Calculated properties

## antifluorite Mg₂C, -2.25% biaxial (001) strain at constant perpendicular cell length
DD-r²SCANH results
calculated lowest direct bandgap: 2.895 eV

## P₂TeSeS [C2/m]
rev-vdW-DF2 results
calculated lowest direct bandgap: 0.558 eV

## C26H12F6N2S4 [P-1]
r²SCANh results
calculated lowest direct bandgap: 2.075 eV

## LiAlO2 [P63/mmc]
MS-PBEl results
calculated lowest direct bandgap: 4.454 eV

## altaite (PbTe), shear strain of +3.6% between the [110] and [001] directions
hybrid DFT (HSE06) results
calculated lowest direct bandgap: 1.144 eV
strain energy: 2.195 meV atom⁻¹
τ_shear: 0.565 GPa
experiment: unstrained PbTe (rocksalt, Fm-3m): smallest direct gap 0.32 eV (300 K)

## CH₃N₃O₂Se [P1̄], lattice parameters set to CH₃N₃O₂S values
HSE06+D3 results
calculated lowest direct bandgap: 5.189 eV

## SnMgS2 [I-42d]
hybrid DFT (HSE06) results
calculated lowest direct bandgap: 1.919 eV
hole effective mass (harmonic mean over directions): 0.698 m₀

## Rb₂Sn₂SbBi [P3m1]
hybrid DFT (HSE06) results
calculated lowest direct bandgap: 0.424 eV

## In₂Ga₂GeO₈ [C2/m]
DFT (PBEsol) results
calculated lowest direct bandgap: 1.524 eV

## PbMgAsO₄F [C2/c], lattice parameters set to CaMgAsO₄F values
hybrid DFT (HSE06) results
calculated lowest direct bandgap: 4.869 eV
hole effective mass (harmonic mean over directions): 1.580 m₀

## PbCd₃S₄ [Pm]
DFT (r2SCAN) results
calculated lowest direct bandgap: 2.082 eV

## As₂S₃ [Pnma], lattice parameters set to Sb₂S₃ values
PBE0 results
calculated lowest direct bandgap: 2.080 eV
experiment: unstrained As2S3 (phase not stated): smallest direct gap 2.9 eV (single crystal, optical absorption and reflectivity)

## CaRhO₆Br [P312]
revM11 results
calculated lowest direct bandgap: 7.736 eV

## P₄S₉ [P2₁/c], uniaxial strain ∥ [100]: +2%, transverse dimensions constant
DFT (LDA) results
calculated lowest direct bandgap: 2.438 eV

## ordered PbZnS₁.₅Te₀.₅ [Amm2], under an applied pressure of 2 GPa
DFT (r2SCAN) results
calculated lowest direct bandgap: 1.145 eV

## C5H8F4N2O [C2/c], -0.75% biaxial strain in the (001) plane
HSE06+D3(BJ) results
calculated lowest direct bandgap: 6.440 eV

## Mg₂Al₂Se₅ [P3̄m1], under an applied pressure of 2 GPa
DD-RSH-CAM results
calculated lowest direct bandgap: 2.696 eV

## Li₁₂As₂BiP [Imm2]
hybrid DFT (HSE06) results
calculated lowest direct bandgap: 1.815 eV

## C₆H₁₂N₂PdS₄ [P1̄]
HSE06+D3 results
calculated lowest direct bandgap: 3.580 eV

## ordered ZnS₀.₂₅Te₀.₇₅ [R3m]
hybrid DFT (HSE06) results
calculated lowest direct bandgap: 1.449 eV

## BeHgZn₂Se₄ [R3m], uniaxial strain ∥ [0001]: +3%, transverse dimensions constant
hybrid DFT (HSE06) results
calculated lowest direct bandgap: 1.106 eV

## ordered Ga₀.₃₇₅Al₀.₆₂₅P₀.₈₇₅As₀.₁₂₅ [R3m], (0001)-plane biaxial strain: +0.75%
DFT (r2SCAN) results
calculated lowest direct bandgap: 2.068 eV

## Ar [P63/mmc], at 8 GPa
B3PW91 results
calculated lowest direct bandgap: 11.60 eV
experiment: Ar (solid, Fm-3m) at ambient pressure: band gap 14.16 eV (4.2 K, exciton absorption series limit)

## ZrTi₂GeO₈ [Cm], under an applied pressure of 2.5 GPa
DFT (PBEsol) results
calculated lowest direct bandgap: 2.982 eV